RbAuSe (Pmma) by r2SCAN meta-GGA => density 5.75 g/cm³, energy above competing phases 18 meV/atom, cohesive energy 3.07 eV/atom
Ba5CdGe3 (P63/mcm) by r2SCAN meta-GGA => density 5.19 g/cm³, energy above competing phases 168 meV/atom, cohesive energy 3.00 eV/atom, states at Fermi level 0.88 per eV per atom
TbNiGa (P-62m) by DFT (PBE) => density 8.78 g/cm³, energy above competing phases 12 meV/atom, states at Fermi level 0.91 per eV per atom
La3Mn2NbO9 (P321) by r2SCAN+U => density 6.25 g/cm³, energy above competing phases 77 meV/atom
NaCl-type copper(I) bromide by r2SCAN+D4 => density 6.32 g/cm³, energy above competing phases 184 meV/atom; vs expt.: CuBr (F-43m): density 5.05 g/cm³
Cs2KNiF6 (Fm-3m) by r2SCAN meta-GGA => density 4.47 g/cm³, energy above competing phases -23 meV/atom, cohesive energy 3.91 eV/atom
Na2MnO4 (sodium manganate) (Fd-3m) by r2SCAN+U => density 3.21 g/cm³, energy above competing phases 92 meV/atom, states at Fermi level 0.20 per eV per atom
Cs3TlF4 (I4/mmm) by r2SCAN meta-GGA => density 5.97 g/cm³, energy above competing phases 100 meV/atom, cohesive energy 3.47 eV/atom